Formula, System, Method, Remark, "log10 θ_mol,eq (fractional, non-reactive) at 250 °C"
a-SiO2 (4.1 OH/nm²), "RuO4 adsorbed on a full inhibitor layer of methanesulfonic acid (bound by MeSO3H + OH* → CH3SO3* + H2O; 3.4 per nm²), in-plane cell area 1.45 nm², pressure of the gas 10 Pa", transition-state theory on rev-vdW-DF2//r²SCAN+rVV10, not checked against measurements; one patch of a glass that a learned potential made; the slab has a lower form; with estimated vibrations, -8.4
clean (110) surface of tungsten, "HfCl4 adsorbed on a full inhibitor layer of pyrrole (bound by pyrrole → C4H4N* + ½ H2; 4.7 per nm²), less one molecule per cell,, in-plane cell area 1.48 nm², pressure of the gas 10 Pa", transition-state theory on optB88-vdW//r²SCAN+rVV10, not checked against measurements; with estimated vibrations, -2.9